Calculated properties

With detailed balance with unit sticking on rev-vdW-DF2, we obtain for SiHF₃ on Rh(211) (remark: this method missed its lab check on binding energies; some starts fell apart, so it may be short-lived) a log10 of the desorption rate constant in s⁻¹ (200 °C) of 13.3, a log10 of the desorption rate constant in s⁻¹ (300 °C) of 13.5 and a log10 of the desorption rate constant in s⁻¹ (400 °C) of 13.6.

Calculations on adsorbed Ru(CO)₄ on Al-terminated RuAl(100) with detailed balance with unit sticking on RPBE//rev-vdW-DF2 (remark: the same calculation in rev-vdW-DF2 missed its lab check on binding energies) yield a log10 of the desorption rate constant in s⁻¹ (200 °C) of -2.8, a log10 of the desorption rate constant in s⁻¹ (300 °C) of 0.7 and a log10 of the desorption rate constant in s⁻¹ (400 °C) of 3.1.

With detailed balance with unit sticking on optB88-vdW//rev-vdW-DF2, we obtain for SiCl₂ adsorbate on the silicon-terminated (112) face of tetragonal-phase WSi₂ (remark: the same calculation in rev-vdW-DF2 missed its lab check on binding energies) a log10 of the desorption rate constant in s⁻¹ (200 °C) of -5.0, a log10 of the desorption rate constant in s⁻¹ (300 °C) of -1.2 and a log10 of the desorption rate constant in s⁻¹ (400 °C) of 1.4.

With detailed balance with unit sticking on r²SCAN+rVV10//rev-vdW-DF2, we obtain for RhF₃ adsorbate on Si-terminated RhSi(011) with the MnP structure (lattice axes b < a < c) (remark: the same calculation in rev-vdW-DF2 missed its lab check on binding energies) a log10 of the desorption rate constant in s⁻¹ (200 °C) of -39.5, a log10 of the desorption rate constant in s⁻¹ (300 °C) of -29.5 and a log10 of the desorption rate constant in s⁻¹ (400 °C) of -22.5.